Simulation summary

Within r2SCAN+rVV10, a Si atom (bonded to H and 3 N) of intact adsorbed SiH(NMe2)3 on a-Al₂O₃ functionalized with OH at 7.2 groups/nm² (coverage 0.90 × 10¹⁴ cm⁻²) (remark: one small patch, and a learned potential made the glass; the surface is metastable, as it has a lower form) is found to have a d(Si–H) of 1.46 Å, a shortest Si–N bond of 1.72 Å, a longest Si-N bond distance of 1.82 Å and a height above the topmost non-hydrogen atom of the adsorbate-free surface of 0.6 Å. A Si atom (in C4H15HfN2O3Si; bonded to H, O and 2 N) of the adsorbed product of the step Hf-O-H* + SiH(NMe2)3 → Hf-O-SiH(NMe2)2* + HNMe2 (earlier: HfCl4 binds at O-H and loses Cl as HCl, then H2O replaces the grafted group's Cl with OH, releasing HCl (three times)) on α-cristobalite SiO2(101) with 4.9 single silanols per nm² (coverage 0.61 per nm²) was studied in r2SCAN+rVV10 (remark: the product may have lower forms), where its d(Si–H) equals 1.48 Å, its d(Si–O) equals 1.62 Å, its shortest Si–N bond equals 1.69 Å, its longest Si-N bond distance equals 1.80 Å and its height above the topmost non-hydrogen atom of the adsorbate-free surface equals 2.8 Å. Within r2SCAN+rVV10, a surface Si atom (bonded to H, Si and Ge, and to Si of the adsorbate; 0.1 Å above the adsorbate-free surface's top heavy atom) beside reacted SiH2 (inserted into a surface Ge-Si bond) on H/Si₀.₅Ge₀.₅(100)-(2×1) with two H per dimer, one on each atom (coverage 0.82 × 10¹⁴ cm⁻²) (remark: one random arrangement of the alloy; other products may be lower) is found to have a d(Si–H) of 1.50 Å, a Si–Si bond length of 2.35 Å, a d(Si–Ge) of 2.39 Å and a Si–Si(adsorbate) bond length of 2.34 Å. Within r2SCAN+rVV10, a Si atom (in SiH; bonded to H, and to O and 3 Ru of the surface; one of 2 alike) of reacted Si2H6 (split into 2 × SiH2 (on O and Ru) and 2 × H (on Ru)) on Ru(0001)-(2×2) with 0.25 ML of O in hcp sites (coverage 0.99 × 10¹⁴ cm⁻²) (remark: other products may be lower) is found to have a d(Si–H) of 1.48 Å, a length of the Si-O bond to the substrate of 1.71 Å, a shortest Si–Ru bond length to the surface of 2.36 Å, a largest Si(adsorbate)–Ru(surface) bond distance of 2.72 Å and a height above the topmost non-hydrogen atom of the adsorbate-free surface of 0.8 Å. Within r2SCAN+rVV10, a surface Si atom (bonded to H and 2 Si, and to O of the adsorbate; 0.3 Å above the adsorbate-free surface's top heavy atom) beside reacted MoO2Cl2 (split into Cl2MoO (on H and Si) and O (on Si)) on hydrogen-passivated Si(111) surface with one H per outermost Si atom (coverage 0.87 × 10¹⁴ cm⁻²) (remark: other products may be lower) is found to have a d(Si–H) of 1.48 Å, a Si–Si bond length of 2.32 Å and a d(Si–O_ads) of 1.68 Å. A surface Si atom (bonded to H, 4 Ni and Si; 0.1 Å above the adsorbate-free surface's top heavy atom) beside reacted HBr (split into Br (on Si) and H (on Si)) on pristine (010) facet of Pnma NiSi (smallest lattice constant b) (coverage 0.89 × 10¹⁴ cm⁻²) was studied in r2SCAN+rVV10 (remark: the thin slab distorts; the surface is metastable, as it has a lower form; other products may be lower), where its d(Si–H) equals 1.50 Å, its shortest Si–Ni bond equals 2.27 Å, its longest Si-Ni bond distance equals 2.45 Å and its Si–Si bond length equals 2.47 Å. Within r2SCAN+rVV10, a Si atom (in H7NSi3; bonded to 3 H and N) of reacted trisilylamine (split into H7NSi3 (on Al and Ni) and 2 × H (on Ni)) on bare (110) face of NiAl (coverage 1.08 × 10¹⁴ cm⁻²) (remark: other products may be lower) is found to have a d(Si–H) of 1.48 Å, a d(Si–N) of 1.77 Å and a height above the topmost non-hydrogen atom of the adsorbate-free surface of 3.2 Å.